Crystal & Symmetry & Case & Method & Migration barrier in the (0 0 1) plane [eV] \\
\hline
LiTaO3 & R3c & Mn migration by the interstitial mechanism, rhombohedral, charge +3, unpaired electrons: 4 & hybrid DFT (HSE06) & 1.73 \\